Calculations on an unsupported 6-cation-layer HfO2 (-111) slab cleaved from the monoclinic P21/c phase (bare, doped with 1 Al for Hf and 1 interstitial H per 44 Å² cell, dopants in the second cation layer) with LDA on r2SCAN+rVV10 geometries (remark: not checked against measurements) yield a reaction energy for Al doping that consumes corundum and H2O and yields monoclinic HfO2 of 0.724 eV per Al and a change in E_vac(dopant side) − E_vac(far side) due to doping of 0.16 eV.

Calculations on the gas-phase dissociation TeH(NHMe)⁻ (in loosely held pieces) → Te(NHMe)⁻ + H with ωB97M-V//ωB97X-D3(BJ) (remark: not checked against measurements) yield a dissociation energy D_0 of 1.51 eV.

With transition-state theory on r2SCAN+rVV10, we obtain for the reaction P-O + H2O → P-OH + H-O of one molecule with one P-O bond in borophosphosilicate glass (BPSG) with 3 B and 2 P atoms per 14 Si atoms (Si28B6P4O75 cell) (one representative bond, r = 1.56 Å, attacked atom P (neighbors O ×4), leaving atom O (neighbors P ×1, Si ×1, bond angle 151°)) (remark: not checked against measurements; the glass is a bond-switching model; other bonds change too; the highest of 2 saddles; the H passes by way of another atom; a higher saddle may lie on the way; no tunnelling or back reaction) a log10(r/s⁻¹) for the per-bond rate r at 400 °C and an equilibrium gas pressure of 1 bar of -4.2 and a log10(r/s⁻¹) for the per-bond rate r at 900 °C and an equilibrium gas pressure of 1 bar of -0.2.

Calculations on XeF2 adsorbed on bare Cu2O(111) (coverage 0.81 per nm², reacted: split into Xe (on Cu) and 2 × F (on Cu), 2 Xe-F bonds opened) with HSE06-D3//r2SCAN+rVV10 (remark: not checked against measurements; the gap nearly closes, so it's sensitive to the cell and method; distant slab atoms move, so it may depend on the cell's size; the surface is metastable, as it has a lower form) yield an E_ads for reactive adsorption from the gas phase (negative if exothermic) of -4.98 eV.

With ωB97M-V/SMD//B3LYP-D4, we obtain for the second transition state in the aqueous cleavage of the Si-Si bond of Si(OH)3-SiH3 (a cluster model of silicon) by HF2⁻ (3 further explicit waters, etchant at 1 mol/L, associative path; at this point: Si-Si breaks and H transfer) a Wiberg bond order (WBO) of the silicon–silicon bond to the leaving group of 0.14, an IAO atomic charge at the Si centre of 1.96 e and a leaving-silicon IAO charge of -0.31 e.

With r2SCAN, we obtain for a Ga atom (bonded to 4 O; 2.14 Å from the defect) at an O vacancy (charge 0; the missing O was bonded to 1 In, 1 Ga and 1 Zn; nearest metals In at 1.7 Å, Zn at 2.0 Å, Ga at 2.1 Å, Zn at 2.8 Å and Ga at 3.1 Å) in amorphous InGaZnO4 generated with a cooling rate of 3 K/ps (remark: not checked against measurements; a learned potential made the glass; it may ionize in a larger cell; with the core hole its sign may differ) an initial-state gallium 1s core-electron binding energy minus its mean value in the film without defects of 0.22 eV and a Ga 1s BE shift (initial state only, same atom, defective minus pristine) of 0.02 eV.

Calculations on a Zn atom (bonded to 4 O; 3.48 Å from the defect) at an O vacancy holding one H (charge -1; as H on metal; the missing O was bonded to 4 Zn; nearest metals Zn at 1.6 Å, Zn at 1.8 Å, Zn at 1.9 Å, Zn at 2.1 Å and Zn at 2.9 Å) in a-GaZnO (Ga:Zn = 1:2) with LAK on r2SCAN geometries (remark: such values missed their lab check; a learned potential made the glass; it may ionize in a larger cell; metals trap two of the electrons, and in HSE06 such forms are almost never as stable as charge +1) yield a ⁶⁷Zn quadrupole coupling C_Q (eQV_zz/h) of 9.6 MHz.

With r2SCAN-D4//ωB97X-D3(BJ), we obtain for the gas-phase dissociative electron attachment e⁻ + Sc(vinyl)Cl2 → ScCl2⁻ + C2H3 (remark: not checked against measurements) a 0 K thermochemical limit for the reaction of 2.02 eV.

With r2SCAN ΔSCF on r2SCAN+rVV10 geometries, we obtain for a C atom (bonded to 3 H and N; one of 8 alike) of intact adsorbed Hf(NMe2)4 on fluorinated (-111) facet of m-HfO2 (θ_F = 18.3 nm⁻²) (adsorbed at a surface density of 0.76 × 10¹⁴ per cm²) (remark: its lab check passed, but had no case like this; the surface is metastable, as it has a lower form; a bond of the surface opens) a C 1s core ionization energy (relative to the vacuum level of the surface with no adsorbate, calibrated using one experimental peak) of 292.31 eV.

Calculations on the nickel–lutetium neutral-atom pair in isolation (collision: head-on, energy: CM frame, electronic state: lowest found) with scalar-relativistic LDA (remark: not checked against measurements) yield a minimum approach distance at an energy of 1 eV of 1.583 Å, a minimum approach distance at an energy of 3 eV of 1.532 Å, a minimum approach distance at an energy of 10 eV of 1.417 Å, a minimum approach distance at an energy of 30 eV of 1.256 Å, a minimum approach distance at an energy of 100 eV of 1.041 Å and a minimum approach distance at an energy of 300 eV of 0.839 Å.

With r2SCAN, we obtain for 4H-SiC (P63mc) with N on 2.08% of the Si sites (1.0×10²¹ cm⁻³) (periodic array of neutral dopants, site beside 4 C (hexagonal), at the undoped r2SCAN lattice, site symmetry 3m, no spin-orbit coupling) (remark: not checked against measurements; another form is close in energy, and other methods may prefer it) a calculated mean energy of the majority-spin in-gap impurity band above the valence band maximum of 1.01 eV, a calculated lowest energy of the dopant-induced majority-spin band in the gap, referenced to the top of the valence band of 1.00 eV, a calculated majority-spin in-gap impurity band maximum above the valence band edge of 1.02 eV, a majority-spin in-gap impurity band (IB) filling factor of 100 %, an in-gap IB weight on N (majority spin, ↑) of 35 % and a weight of the majority-spin in-gap impurity band on the neighbors of N of 32 %.

Calculations on polar orthorhombic (Pca2_1) Hf0.5Zr0.5O2, Sc on 6.25% of cation sites, compensating O vacancies on 1.56% of O sites, uncompensated O vacancies on 1.56% of O sites (unstressed, one Hf15Zr15Sc2O62 SQS, uniform polarization inversion, polar → tetragonal → reversed polar) with HSE06 on r2SCAN+rVV10 geometries yield a calculated energy gap (at the transition state) of 2.23 eV.